Relaxed structures from a DFT study of interstitial O near the interface of Al2SiO5 on GaN(0001)

They can include metastable forms and reference structures, such as a clean host or a free molecule. Learned potentials proposed many of the starting structures, and made any amorphous part.

A periodic cell (Al30Ga75H4N75O77Si15, net moment 2 μB), relaxed in r2SCAN:
276
Lattice="11.4785 0 0 -0.4415 11.47 0 0.5053 -0.5656 23.5528" pbc="T T T"
N 3.591 0.924 0.024
N 2.677 3.952 0.034
N 7.251 8.606 0.011
N 1.004 10.121 0.032
N 0.475 1.657 0.057
N 8.093 5.535 0.052
N 10.292 7.836 0.055
N 9.393 10.864 0.072
Ga 3.611 7.529 0.331
Ga 8.469 0.714 0.5
Ga 5.394 1.474 0.487
Ga 7.577 3.72 0.538
Ga 4.503 4.44 0.473
Ga 5.855 9.823 0.542
Ga 10.694 2.997 0.648
Ga 1.413 5.283 0.618
Ga 9.889 5.995 0.61
Ga 6.736 6.826 0.556
Ga 2.821 10.554 0.586
Ga 2.248 2.196 0.695
Ga 0.594 8.319 0.67
Ga 8.947 9.074 0.715
Ga -0.318 11.372 0.72
N 3.576 7.724 2.3
N 4.544 4.4 2.41
N 8.481 0.685 2.479
N 5.409 1.425 2.467
N 7.61 3.735 2.504
N 6.737 6.809 2.549
N 5.862 9.881 2.509
N 2.753 10.641 2.547
N 2.303 2.223 2.618
N 10.696 2.979 2.591
N 1.422 5.3 2.558
N 9.827 6.039 2.566
N 0.569 8.325 2.6
N 8.947 9.095 2.631
N -0.337 11.38 2.635
Ga 4.935 6.255 2.737
Ga 5.848 3.206 3.142
Ga 6.727 0.18 3.168
Ga 3.642 0.944 3.194
Ga 8.921 2.463 3.175
Ga 2.792 4.058 3.207
Ga 11.153 4.767 3.214
Ga 8.055 5.514 3.183
Ga 10.281 7.817 3.242
Ga 7.156 8.595 3.203
Ga 4.089 9.38 3.162
Ga 1.006 10.108 3.245
Ga 9.36 10.895 3.225
Ga 0.544 1.709 3.251
Ga 1.914 7.044 3.29
O 3.643 6.306 4.019
N 6.714 0.163 5.131
N 8.917 2.461 5.133
N 5.833 3.217 5.108
N 8.081 5.516 5.138
N 4.057 9.317 5.121
N 3.628 0.921 5.157
N 0.534 1.702 5.197
N 2.745 3.983 5.175
N 11.147 4.751 5.16
N 10.227 7.842 5.188
N 7.16 8.604 5.154
N 0.972 10.134 5.194
N 9.363 10.901 5.171
N 1.73 7.11 5.268
N 5.069 6.262 5.672
Ga 11.569 -0.074 5.838
Ga 8.473 0.688 5.797
Ga 5.39 1.44 5.777
Ga 2.307 2.204 5.82
Ga 10.682 2.979 5.793
Ga 7.592 3.737 5.77
Ga 4.507 4.45 5.835
Ga 1.425 5.284 5.816
Ga 9.843 6.036 5.787
Ga 6.842 6.828 5.836
Ga 3.587 7.527 5.785
Ga 8.915 9.122 5.807
Ga 5.807 9.845 5.794
Ga 2.747 10.602 5.82
Ga 0.488 8.38 5.882
N 8.487 0.685 7.748
N 5.378 1.455 7.728
N 10.687 2.978 7.746
N 7.594 3.733 7.727
N 9.834 6.04 7.734
N 5.811 9.86 7.749
N 11.557 -0.089 7.805
N 2.295 2.198 7.792
N 4.491 4.473 7.79
N 1.429 5.269 7.769
N 6.746 6.809 7.788
N 3.609 7.574 7.776
N 0.535 8.377 7.832
N 8.919 9.104 7.763
N 2.738 10.614 7.789
Ga 6.706 0.188 8.348
Ga 8.065 5.521 8.342
Ga 3.634 0.919 8.414
Ga 0.514 1.699 8.405
Ga 8.928 2.471 8.38
Ga 5.823 3.231 8.39
Ga 2.736 3.995 8.422
Ga 11.149 4.758 8.376
Ga 4.933 6.285 8.38
Ga 1.867 7.064 8.409
Ga 10.251 7.828 8.396
Ga 7.152 8.598 8.399
Ga 4.052 9.321 8.442
Ga 9.343 10.873 8.438
Ga 0.98 10.148 8.495
N 6.702 0.222 10.274
N 8.941 2.486 10.344
N 5.815 3.255 10.333
N 11.158 4.753 10.329
N 8.073 5.54 10.264
N 1.881 7.052 10.347
N 10.29 7.813 10.333
N 7.137 8.575 10.335
N 3.631 0.912 10.388
N 0.494 1.691 10.372
N 2.729 4 10.389
N 4.932 6.258 10.36
N 4.061 9.301 10.399
N 9.302 10.856 10.42
N 0.971 10.174 10.513
Ga 5.394 1.458 10.949
Ga 2.28 2.199 10.899
Ga 7.595 3.788 10.87
Ga 9.825 6.038 10.88
Ga 6.707 6.774 10.895
Ga 5.831 9.884 10.916
Ga 8.429 0.71 10.971
Ga 10.69 3.003 10.989
Ga 4.496 4.508 11.046
Ga 1.425 5.298 10.977
Ga 0.572 8.322 10.963
Ga 8.9 9.022 11.037
Ga 11.477 -0.063 11.065
Ga 3.634 7.518 11.117
Ga 2.808 10.592 11.131
H 9.022 8.672 12.519
O 6.012 10.361 12.621
O 7.566 3.832 12.717
O 9.786 5.678 12.726
O 6.832 6.411 12.686
O 8.34 1.087 12.841
O 5.443 1.811 12.809
O 2.228 2.085 12.762
O 0.96 8.183 12.777
O 11.079 0.374 12.92
O 11.093 3.158 12.899
O 4.158 4.165 12.921
O 1.181 5.457 12.88
O 3.569 7.082 12.903
O 3.308 10.458 12.898
Al 7.099 2.26 13.412
Al 0.608 1.779 13.525
Al 11.137 4.834 13.5
Al 8.178 5.432 13.519
Al 3.859 2.247 13.612
Al 2.146 6.673 13.796
Al 9.497 0.191 13.898
O 8.132 10.102 14.039
Si 6.445 10.088 14.109
Si 0.549 8.833 14.201
Al 6.341 7.054 14.286
Si 4.274 4.774 14.45
O 1.326 10.224 14.447
Si 2.867 10.811 14.39
O 10.491 8.893 14.498
O 8.117 7.044 14.629
O 5.93 8.661 14.638
O 3.454 0.909 14.671
O 8.734 4.484 14.898
O 5.555 5.609 14.857
Al 8.83 8.638 14.862
O 7.096 2.409 15.08
O 4.083 3.263 15.143
O 2.945 5.522 15.104
O 1.156 7.555 15.102
O 6.467 -0.266 15.167
O 0.78 1.734 15.199
O 11.187 5.251 15.275
O 9.725 0.764 15.478
O 3.545 10.284 15.851
Si 9.755 4.763 16.038
Al 0.091 6.76 16.44
O 8.635 9.221 16.444
Al 1.05 0.819 16.575
Si 6.658 2.444 16.572
Al 5.6 -0.363 16.651
Al 3.608 2.404 16.745
O 5.29 1.53 16.844
O 10.106 3.373 16.858
O 0.745 10.574 16.877
Al 9.489 1.402 17.015
O 1.774 3.512 16.961
Al 2.777 5.047 16.956
O 9.692 6.121 16.964
O 6.603 3.898 17.218
O 2.674 0.98 17.313
O 1.462 6.18 17.415
O 11.157 8.142 17.431
Al 2.648 10.645 17.399
O 7.76 1.6 17.509
Al 0.241 3.244 17.701
O 3.895 6.634 17.68
O 6.706 6.799 17.742
O 4 3.892 17.751
Si 8.143 9.706 17.846
O 6.526 10.123 17.756
O 11.308 1.395 17.884
Si 0.383 9.428 17.983
O 9.354 -0.274 18.247
Al 8.431 6.743 18.232
O 2.022 9.068 18.197
O 4.206 10.813 18.218
Al 2.407 7.336 18.425
Si 5.313 6.908 18.522
Al 5.555 4.077 18.588
O 8.432 8.449 18.848
O 11.322 4.11 19.159
Al 5.446 10.083 19.214
O 11.237 10.204 19.218
Al 10.743 0.159 19.252
O 8.818 5.304 19.265
O 4.954 8.307 19.308
Al 7.558 1.715 19.362
O 9.181 2.535 19.382
O 5.368 5.584 19.543
O 6.211 2.804 19.62
Si 9.755 4.078 19.639
O 7.089 0.075 19.95
O 2.083 6.964 20.028
O 10.679 0.893 20.908
O 5.359 10.028 21.072
O 1.748 -0.381 21.298
O 7.697 1.964 21.3
O 1.405 2.546 21.276
O 10.11 3.797 21.27
O 2.323 4.704 21.253
O 9.401 7.284 21.286
O 6.366 7.476 21.32
O 2.932 9.043 21.332
O 8.052 9.854 21.322
O 4.615 2.62 21.385
O 0.298 6.015 21.446
Al 4.612 8.431 21.439
O 0.242 8.635 21.441
Si 6.258 2.914 21.473
Al 0.455 4.213 21.537
O 6.712 4.462 21.472
Al 5.68 5.853 21.461
Si 2.388 6.329 21.464
O 4.046 6.662 21.514
Si 6.767 10.8 21.467
Al 9.45 2.126 21.551
Al 3.039 3.184 21.746
Al 7.944 8.134 21.656
Al 0.831 0.976 21.758
Si 1.527 9.581 21.808
Si 10.885 7.305 21.852
H 4.041 0.36 22.556
H 8.58 4.971 22.584
H 9.904 10.224 22.606
N 7.193 -0.354 23.242
N 2.284 6.504 23.321
N 9.474 1.921 23.434
N 6.341 2.651 23.358
N 4.639 8.755 23.44
N 11.691 4.157 23.487
N 5.493 5.685 23.517

A periodic cell (Al30Ga75H4N75O77Si15, charge +2), relaxed in r2SCAN:
276
Lattice="11.4785 0 0 -0.4415 11.47 0 0.5053 -0.5656 23.5528" pbc="T T T"
N 3.591 0.896 0.037
N 0.472 1.641 0.048
N 8.082 5.518 0.03
N 10.288 7.817 0.033
N 1.002 10.114 0.033
N 2.691 3.921 0.061
N 9.391 10.854 0.06
Ga 8.469 0.707 0.482
Ga 5.39 1.452 0.499
Ga 7.563 3.704 0.532
N 4.956 6.257 0.543
Ga 3.589 7.538 0.541
Ga 10.689 2.981 0.627
Ga 4.482 4.418 0.588
Ga 1.421 5.255 0.604
Ga 9.886 5.973 0.586
Ga 6.766 6.829 0.574
Ga 0.576 8.315 0.638
Ga 5.879 9.813 0.552
Ga 2.813 10.546 0.601
Ga 2.241 2.159 0.689
Ga 8.945 9.064 0.691
Ga -0.327 11.36 0.708
N 8.473 0.662 2.471
N 5.406 1.399 2.485
N 7.6 3.714 2.503
N 9.842 6.009 2.546
N 5.858 9.85 2.518
N 2.289 2.163 2.618
N 10.691 2.951 2.578
N 4.494 4.384 2.589
N 1.426 5.252 2.558
Ga 4.978 6.245 2.633
N 6.818 6.809 2.579
N 3.563 7.575 2.635
N 0.533 8.325 2.569
N 8.945 9.089 2.613
N 2.754 10.605 2.56
N -0.342 11.356 2.628
Ga 6.727 0.152 3.168
Ga 3.647 0.907 3.2
Ga 0.526 1.675 3.241
Ga 8.914 2.44 3.156
Ga 5.851 3.177 3.165
Ga 2.74 3.962 3.2
Ga 11.142 4.732 3.195
Ga 8.07 5.489 3.167
Ga 1.808 7.027 3.185
Ga 10.251 7.795 3.207
Ga 7.169 8.578 3.202
Ga 4.089 9.352 3.159
Ga 1.001 10.096 3.231
Ga 9.356 10.878 3.21
N 6.718 0.133 5.142
N 8.931 2.428 5.119
N 5.86 3.188 5.129
N 11.146 4.728 5.147
N 8.072 5.478 5.128
O 5.055 6.19 5.05
N 1.8 7.023 5.141
N 4.077 9.286 5.144
N 3.637 0.891 5.169
N 0.548 1.678 5.192
N 2.754 3.984 5.166
N 10.244 7.81 5.159
N 7.141 8.573 5.162
N 0.993 10.103 5.186
N 9.37 10.869 5.163
Ga 3.629 7.434 5.391
Ga 4.531 4.429 5.744
Ga 6.802 6.778 5.744
Ga 11.575 -0.101 5.83
Ga 8.484 0.661 5.789
Ga 5.401 1.411 5.782
Ga 2.316 2.184 5.813
Ga 10.688 2.95 5.778
Ga 7.622 3.699 5.766
Ga 1.418 5.242 5.792
Ga 9.838 6.014 5.767
Ga 0.516 8.343 5.812
Ga 8.918 9.091 5.794
Ga 5.814 9.827 5.817
Ga 2.756 10.573 5.837
N 4.002 7.183 7.302
N 8.494 0.68 7.74
N 5.384 1.438 7.733
N 10.699 2.969 7.73
N 7.623 3.713 7.72
N 4.546 4.488 7.696
N 1.432 5.293 7.739
N 9.878 6.034 7.713
N 6.858 6.776 7.688
N 8.879 9.121 7.748
N 11.561 -0.075 7.797
N 2.31 2.239 7.782
N 0.409 8.429 7.762
N 5.79 9.852 7.782
N 2.725 10.64 7.814
N 3.261 7.903 8.016
Ga 8.141 5.489 8.317
Ga 6.734 0.193 8.367
Ga 3.629 0.966 8.427
Ga 0.529 1.708 8.403
Ga 8.95 2.454 8.382
Ga 5.859 3.202 8.366
Ga 2.77 4.043 8.396
Ga 11.154 4.73 8.366
Ga 5.227 6.135 8.412
Ga 1.552 7.077 8.425
Ga 10.173 7.844 8.38
Ga 7.142 8.586 8.391
Ga 9.348 10.877 8.433
Ga 0.957 10.161 8.498
Ga 4.089 9.55 8.645
N 8.082 5.552 10.238
N 6.719 0.237 10.287
N 8.957 2.496 10.339
N 5.82 3.276 10.304
N 11.172 4.76 10.309
N 4.96 6.284 10.312
N 1.857 7.081 10.316
N 10.293 7.823 10.318
N 7.139 8.585 10.33
N 3.638 0.94 10.392
N 0.511 1.708 10.364
N 2.751 4.034 10.356
N 9.312 10.868 10.406
N 4.084 9.372 10.529
N 0.979 10.192 10.515
Ga 2.29 2.232 10.899
Ga 7.607 3.797 10.86
Ga 9.838 6.043 10.871
Ga 6.741 6.794 10.915
Ga 8.451 0.725 10.983
Ga 5.407 1.478 10.954
Ga 10.703 3.013 10.993
Ga 4.511 4.527 11.043
Ga 1.432 5.308 10.972
Ga 0.555 8.36 10.991
Ga 8.912 9.04 11.033
Ga 5.878 9.914 10.992
Ga 11.48 -0.042 11.067
Ga 3.634 7.544 11.077
Ga 2.792 10.652 11.207
H 9.03 8.707 12.515
O 7.568 3.837 12.702
O 9.789 5.675 12.705
O 6.831 6.409 12.687
O 6.034 10.435 12.672
O 8.372 1.096 12.843
O 5.458 1.827 12.807
O 2.248 2.085 12.759
O 1.164 5.485 12.848
O 3.548 7.061 12.835
O 0.977 8.223 12.786
O 11.088 0.377 12.912
O 11.116 3.163 12.889
O 4.173 4.186 12.886
O 3.318 10.582 12.954
Al 7.123 2.264 13.411
Al 0.619 1.777 13.526
Al 11.137 4.837 13.497
Al 8.189 5.436 13.513
Al 3.876 2.255 13.61
Al 2.138 6.688 13.776
Al 9.512 0.187 13.916
O 8.142 10.099 14.065
Si 0.558 8.858 14.225
Si 6.458 10.099 14.154
Al 6.366 7.062 14.302
Si 4.276 4.796 14.418
O 10.498 8.923 14.504
O 1.335 10.249 14.473
Si 2.861 10.87 14.456
O 8.141 7.05 14.61
O 5.921 8.661 14.625
O 3.451 0.977 14.753
O 5.547 5.632 14.845
O 8.744 4.479 14.878
Al 8.846 8.642 14.889
O 2.923 5.519 15.046
O 7.141 2.364 15.081
O 4.109 3.289 15.109
O 1.155 7.562 15.099
O 6.482 -0.279 15.23
O 0.773 1.687 15.194
O 11.192 5.245 15.264
O 9.725 0.741 15.502
O 3.54 10.315 15.89
Si 9.76 4.75 16.026
Al 0.09 6.755 16.445
O 8.606 9.18 16.479
Al 1.022 0.804 16.596
Si 6.668 2.423 16.561
Al 5.596 -0.35 16.701
Al 3.589 2.355 16.664
O 5.289 1.529 16.842
O 10.085 3.367 16.86
O 1.72 3.508 16.896
Al 2.734 5.021 16.894
O 9.702 6.112 16.948
O 0.735 10.561 16.906
Al 9.468 1.367 17.041
O 6.589 3.893 17.165
O 2.646 0.979 17.334
O 1.459 6.172 17.415
O 11.142 8.132 17.439
Al 2.628 10.652 17.443
O 3.888 6.627 17.518
O 7.747 1.614 17.553
O 6.747 6.828 17.552
Al 11.698 3.24 17.694
O 3.949 3.862 17.69
O 6.524 10.155 17.808
O 11.284 1.39 17.899
Si 8.128 9.697 17.879
Si 0.375 9.409 18.007
Al 8.435 6.751 18.176
O 2.015 9.05 18.221
O 9.349 -0.29 18.256
Si 5.328 6.942 18.275
O 4.188 10.828 18.259
Al 2.45 7.318 18.4
Al 5.502 4.041 18.491
O 8.392 8.427 18.88
O 11.313 4.13 19.144
O 4.96 8.268 19.135
Al 5.399 10.011 19.211
O 11.223 10.184 19.241
Al 10.733 0.144 19.266
O 8.781 5.312 19.253
O 5.395 5.62 19.328
Al 7.517 1.79 19.411
O 9.171 2.552 19.427
O 6.169 2.897 19.644
Si 9.751 4.106 19.635
O 7.101 0.157 20.046
O 2.224 6.906 20.016
O 10.672 0.901 20.912
Al 5.652 5.942 21.055
O 5.39 9.955 21.051
O 1.768 -0.39 21.295
O 7.666 2.144 21.336
O 1.408 2.54 21.279
O 10.126 3.842 21.268
O 2.378 4.678 21.295
O 9.434 7.251 21.261
O 6.382 7.492 21.28
O 8.076 9.851 21.319
O 4.582 2.427 21.413
O 0.387 6.026 21.446
O 0.269 8.621 21.426
O 2.953 9.006 21.374
Al 9.44 2.166 21.527
Si 6.162 2.924 21.529
Al 0.482 4.205 21.527
Si 2.434 6.306 21.486
Si 6.776 10.776 21.467
O 6.361 4.527 21.636
O 4.113 6.622 21.596
Al 7.98 8.126 21.61
Al 4.615 8.425 21.614
Al 0.83 0.964 21.744
Al 3.056 3.132 21.766
Si 10.915 7.29 21.831
Si 1.541 9.575 21.809
H 4.051 0.353 22.569
H 8.591 4.967 22.563
H 9.899 10.223 22.593
N 7.187 -0.369 23.24
N 9.465 1.917 23.42
N 6.302 2.649 23.423
N 2.315 6.497 23.37
N 11.698 4.144 23.479
N 7.761 8.03 23.528
N 4.641 8.723 23.526

A periodic cell (Al30Ga75H4N75O77Si15, charge +1, net moment 1 μB), relaxed in r2SCAN:
276
Lattice="11.4785 0 0 -0.4415 11.47 0 0.5053 -0.5656 23.5528" pbc="T T T"
N 3.584 0.937 0.037
N 8.082 5.542 0.042
N 10.282 7.842 0.044
N 0.998 10.14 0.033
N 0.467 1.669 0.056
N 2.686 3.96 0.069
N 9.386 10.877 0.066
Ga 8.464 0.732 0.488
Ga 5.386 1.483 0.502
Ga 7.563 3.731 0.55
N 4.939 6.3 0.488
Ga 3.564 7.6 0.488
Ga 10.686 3.01 0.644
Ga 4.482 4.454 0.596
Ga 1.424 5.3 0.628
Ga 9.882 6.002 0.611
Ga 6.758 6.849 0.586
Ga 5.865 9.835 0.559
Ga 2.809 10.582 0.604
Ga 2.235 2.197 0.7
Ga 0.573 8.34 0.655
Ga 8.938 9.087 0.708
Ga -0.331 11.385 0.714
N 8.47 0.688 2.473
N 5.404 1.433 2.483
N 7.6 3.739 2.519
N 3.491 7.681 2.47
N 5.843 9.867 2.526
N 2.284 2.209 2.624
N 10.691 2.984 2.59
N 4.502 4.44 2.592
N 1.438 5.305 2.583
N 9.835 6.034 2.565
Ga 4.902 6.341 2.576
N 6.786 6.819 2.586
N 0.524 8.35 2.585
N 8.933 9.106 2.627
N 2.74 10.655 2.558
N -0.352 11.386 2.631
Ga 6.72 0.173 3.168
Ga 3.642 0.949 3.2
Ga 8.914 2.464 3.173
Ga 5.845 3.213 3.184
Ga 2.753 4.007 3.223
Ga 11.154 4.767 3.214
Ga 8.058 5.517 3.195
Ga 1.849 7.084 3.232
Ga 10.251 7.819 3.227
Ga 7.151 8.584 3.218
Ga 4.058 9.373 3.173
Ga 0.993 10.124 3.235
Ga 9.348 10.897 3.218
Ga 0.525 1.703 3.25
O 4.512 6.701 4.611
N 6.742 0.133 5.133
N 8.947 2.439 5.133
N 5.89 3.13 5.143
N 4.047 9.436 5.147
N 3.633 0.958 5.163
N 0.542 1.688 5.198
N 2.756 3.987 5.183
N 11.189 4.741 5.162
N 8.147 5.472 5.156
N 1.782 7.086 5.186
N 10.239 7.825 5.18
N 7.159 8.577 5.176
N 0.979 10.129 5.189
N 9.37 10.882 5.168
N 5.3 5.949 5.396
Ga 11.566 -0.087 5.838
Ga 8.492 0.674 5.801
Ga 5.419 1.38 5.795
Ga 2.296 2.203 5.83
Ga 10.7 2.969 5.795
Ga 7.633 3.702 5.787
Ga 1.454 5.274 5.819
Ga 9.887 6.014 5.793
Ga 3.433 7.772 5.821
Ga 0.492 8.369 5.843
Ga 8.927 9.111 5.812
Ga 5.83 9.841 5.811
Ga 2.726 10.678 5.835
Ga 4.52 4.267 5.864
Ga 6.948 6.8 5.858
N 5.393 1.429 7.743
N 10.708 2.965 7.747
N 7.617 3.714 7.74
N 9.857 6.025 7.737
N 3.657 7.547 7.712
N 11.571 -0.107 7.804
N 8.505 0.67 7.752
N 2.309 2.187 7.796
N 4.513 4.451 7.784
N 1.453 5.263 7.761
N 6.76 6.786 7.778
N 0.571 8.352 7.794
N 8.941 9.084 7.765
N 5.836 9.844 7.761
N 2.749 10.604 7.798
Ga 6.73 0.172 8.366
Ga 3.648 0.909 8.432
Ga 0.527 1.681 8.412
Ga 8.952 2.452 8.39
Ga 5.852 3.203 8.403
Ga 2.75 3.981 8.429
Ga 11.168 4.742 8.378
Ga 8.091 5.501 8.351
Ga 4.969 6.253 8.377
Ga 1.889 7.045 8.405
Ga 10.281 7.812 8.391
Ga 7.175 8.578 8.406
Ga 4.08 9.322 8.444
Ga 9.358 10.856 8.443
Ga 0.992 10.13 8.493
N 6.721 0.206 10.286
N 8.959 2.47 10.348
N 5.83 3.24 10.336
N 11.176 4.739 10.324
N 8.089 5.527 10.266
N 4.945 6.246 10.34
N 1.905 7.045 10.331
N 10.315 7.799 10.325
N 7.155 8.557 10.337
N 3.645 0.901 10.397
N 0.509 1.675 10.373
N 2.744 3.988 10.383
N 4.075 9.284 10.39
N 9.317 10.841 10.418
N 0.984 10.157 10.506
Ga 2.291 2.187 10.903
Ga 7.612 3.772 10.874
Ga 9.844 6.026 10.878
Ga 6.722 6.76 10.899
Ga 5.85 9.867 10.922
Ga 8.449 0.695 10.979
Ga 5.411 1.442 10.959
Ga 10.706 2.99 10.992
Ga 4.511 4.494 11.041
Ga 1.44 5.287 10.973
Ga 0.59 8.31 10.967
Ga 8.922 9.007 11.037
Ga 11.49 -0.079 11.069
Ga 3.652 7.505 11.116
Ga 2.819 10.579 11.132
H 9.052 8.663 12.517
O 5.998 10.336 12.629
O 7.575 3.815 12.717
O 9.792 5.662 12.719
O 6.824 6.389 12.686
O 8.353 1.066 12.842
O 5.457 1.798 12.814
O 2.235 2.071 12.762
O 0.967 8.173 12.783
O 11.083 0.356 12.917
O 11.104 3.143 12.894
O 4.167 4.154 12.9
O 1.178 5.456 12.86
O 3.568 7.065 12.892
O 3.304 10.452 12.899
Al 7.117 2.243 13.414
Al 0.613 1.761 13.522
Al 11.145 4.819 13.494
Al 8.184 5.423 13.511
Al 3.869 2.233 13.604
Al 2.133 6.677 13.78
Al 9.503 0.167 13.906
O 8.125 10.082 14.04
Si 6.438 10.068 14.118
Si 0.545 8.83 14.208
Al 6.346 7.038 14.294
Si 4.262 4.77 14.426
O 1.324 10.22 14.448
Si 2.865 10.805 14.394
O 10.486 8.9 14.499
O 8.126 7.034 14.612
O 5.927 8.641 14.65
O 3.462 0.904 14.676
O 8.722 4.477 14.893
O 5.535 5.604 14.854
Al 8.828 8.628 14.869
O 7.143 2.355 15.084
O 4.08 3.258 15.121
O 2.916 5.501 15.063
O 1.143 7.546 15.104
O 6.459 -0.285 15.172
O 0.77 1.703 15.194
O 11.188 5.228 15.266
O 9.72 0.726 15.494
O 3.537 10.275 15.854
Si 9.754 4.743 16.024
Al 0.08 6.75 16.446
O 8.616 9.19 16.457
Al 1.025 0.801 16.579
Si 6.665 2.426 16.562
Al 5.585 -0.354 16.651
Al 3.583 2.383 16.705
O 5.285 1.531 16.833
O 10.083 3.354 16.849
O 1.742 3.498 16.92
Al 2.736 5.03 16.901
O 9.704 6.108 16.947
O 0.73 10.557 16.885
Al 9.467 1.368 17.026
O 6.588 3.898 17.163
O 2.656 0.97 17.302
O 1.453 6.17 17.415
O 11.142 8.128 17.448
Al 2.631 10.637 17.398
O 3.884 6.641 17.531
O 7.751 1.624 17.553
O 6.744 6.831 17.557
Al 11.698 3.235 17.683
O 3.96 3.885 17.709
O 6.531 10.171 17.778
O 11.292 1.39 17.892
Si 8.134 9.708 17.855
Si 0.373 9.414 17.997
O 9.358 -0.282 18.242
Al 8.437 6.761 18.173
O 2.014 9.054 18.202
O 4.189 10.824 18.217
Si 5.328 6.959 18.284
Al 2.435 7.324 18.396
Al 5.518 4.067 18.501
O 8.397 8.442 18.858
O 11.306 4.144 19.116
O 4.97 8.293 19.133
Al 5.411 10.039 19.184
O 11.23 10.197 19.231
Al 10.736 0.155 19.263
O 8.784 5.327 19.255
O 5.397 5.642 19.342
Al 7.522 1.81 19.409
O 9.171 2.571 19.43
O 6.173 2.912 19.643
Si 9.758 4.122 19.633
O 7.116 0.174 20.029
O 2.192 6.93 20.011
O 10.669 0.918 20.909
O 5.382 9.995 21.023
Al 5.649 5.968 21.077
O 1.749 -0.367 21.298
O 7.664 2.156 21.338
O 1.403 2.567 21.295
O 10.135 3.855 21.265
O 2.367 4.706 21.292
O 9.419 7.277 21.272
O 6.374 7.523 21.281
O 2.936 9.037 21.35
O 8.066 9.868 21.318
O 4.581 2.476 21.415
O 0.357 6.042 21.442
O 0.256 8.642 21.433
Al 9.438 2.185 21.532
Si 6.168 2.953 21.537
Si 2.42 6.335 21.481
Si 6.771 10.801 21.46
Al 0.478 4.232 21.561
O 6.39 4.553 21.621
O 4.099 6.659 21.57
Al 7.968 8.148 21.634
Al 4.605 8.467 21.584
Al 0.822 0.99 21.754
Al 3.051 3.168 21.778
Si 10.901 7.311 21.843
Si 1.529 9.598 21.811
H 4.042 0.392 22.569
H 8.592 4.991 22.575
H 9.894 10.238 22.599
N 7.182 -0.34 23.233
N 2.294 6.532 23.34
N 9.464 1.944 23.425
N 6.302 2.683 23.425
N 11.699 4.176 23.502
N 7.753 8.054 23.543
N 4.638 8.782 23.482
